Calculated properties

r²SCAN run on Sc₃Pt₄ (R-3) finished: ħω_p (intraband, unscreened) = 3.11 eV, lowest plasmon energy = 12.02 eV, plasmonic figure of merit −ε′/ε″ at 633 nm = 0.13, solar absorptance αs (opaque) = 40 %, VLT (10 nm film) = 27 %, width of the hyperbolic frequency range = 0.00 eV
r²SCAN run on BaPd4Au8 (I4/mmm) finished: ħω_p (intraband, unscreened) = 4.42 eV, lowest of the three principal unscreened plasma energies = 3.96 eV, plasmonic figure of merit −ε′/ε″ at 633 nm = 0.26, solar absorptance αs (opaque) = 41 %, VLT (10 nm film) = 32 %, width of the hyperbolic frequency range = 0.00 eV
r²SCAN run on Sr₂ZnGa₂ (C2/m) finished: ħω_p (intraband, unscreened) = 2.82 eV, lowest of the three principal unscreened plasma energies = 2.32 eV, lowest plasmon energy = 11.54 eV, plasmonic figure of merit −ε′/ε″ at 633 nm = 0.07, solar absorptance αs (opaque) = 45 %, VLT (10 nm film) = 30 %
r²SCAN run on WRu₂Ir (Cmcm) finished: ħω_p (intraband, unscreened) = 4.87 eV, lowest of the three principal unscreened plasma energies = 4.77 eV, solar absorptance αs (opaque) = 37 %, VLT (10 nm film) = 9 %, width of the hyperbolic frequency range = 0.00 eV, mean interband ε″ (800–2500 nm) = 46
r²SCAN run on Mo₂Ir₅Pd (Amm2) finished: ħω_p (intraband, unscreened) = 4.21 eV, lowest of the three principal unscreened plasma energies = 3.63 eV, solar absorptance αs (opaque) = 35 %, VLT (10 nm film) = 9 %, width of the hyperbolic frequency range = 0.00 eV, mean interband ε″ (800–2500 nm) = 61
r²SCAN run on NaAu₄Ga₂ (P2₁/c) finished: ħω_p (intraband, unscreened) = 3.75 eV, lowest of the three principal unscreened plasma energies = 3.29 eV, plasmonic figure of merit −ε′/ε″ at 633 nm = 0.53, solar absorptance αs (opaque) = 31 %, VLT (10 nm film) = 21 %, mean interband ε″ (800–2500 nm) = 59
r²SCAN run on Ti₃Pd₂Al₂ (R-3m) finished: ħω_p (intraband, unscreened) = 2.43 eV, lowest of the three principal unscreened plasma energies = 2.33 eV, lowest plasmon energy = 14.87 eV, solar absorptance αs (opaque) = 45 %, VLT (10 nm film) = 25 %, width of the hyperbolic frequency range = 0.00 eV
r²SCAN run on Mg₄NiCu₃ (P4/mmm) finished: ħω_p (intraband, unscreened) = 7.46 eV, lowest of the three principal unscreened plasma energies = 7.36 eV, lowest plasmon energy = 13.75 eV, plasmonic figure of merit −ε′/ε″ at 633 nm = 0.63, solar absorptance αs (opaque) = 22 %, VLT (10 nm film) = 21 %